Computed values

1. orthorhombic Ge1 Mg1 O2 (Amm2, orthorhombic): PBE+D3(BJ) calculated band gap Eg 0.98 eV
2. trigonal Al1 C1 Nb1 Ti1 (P-3m1, trigonal), (0001) biaxial strain, ε = -0.75%: DFT-PBE calculated band gap Eg 0.00 eV